First-principles data

NaRh2NbO6 (P-31m) | r²SCAN | net magnetic moment μ: 0.0 μ_B/atom
osbornite (TiN) | GGA-PBEsol | net magnetic moment μ: 0.0 μ_B/atom
SrAl3Ge2 (P-3m1) | r²SCAN | net magnetic moment μ: 0.0 μ_B/atom
Hf2TiN4 (Pnma) | r²SCAN | net magnetic moment μ: 0.0 μ_B/atom
MgGa2GeO6 (R-3m) | r²SCAN | net magnetic moment μ: 0.0 μ_B/atom
Be2B2O5 (Cmc21) | r²SCAN | net magnetic moment μ: 0.0 μ_B/atom
Mg7NiO8 (P4/mmm) | r²SCAN+U | net magnetic moment μ: 0.0 μ_B/atom
CaRuSiSe5 (P1) | r²SCAN | net magnetic moment μ: 0.0 μ_B/atom
Tl5Te2I (I4/mcm) | r²SCAN+rVV10 | net magnetic moment μ: 0.0 μ_B/atom
MgZr3N4 (I4/mmm) | r²SCAN | net magnetic moment μ: 0.0 μ_B/atom
RbBi2VO6 (Cc) | r²SCAN+rVV10 | net magnetic moment μ: 0.0 μ_B/atom
Ba3P2F4 (P4/mmm) | r²SCAN | net magnetic moment μ: 0.0 μ_B/atom
BaAu2NbS4 (P2_1) | r²SCAN | net magnetic moment μ: 0.0 μ_B/atom
Li2NiSi2 (P-3m1) | r²SCAN | net magnetic moment μ: 0.0 μ_B/atom
SrZr2NbN5 (P2_1/c) | r²SCAN | net magnetic moment μ: 0.0 μ_B/atom
LaFeC2 (Cc) | r²SCAN | net magnetic moment μ: 0.0 μ_B/atom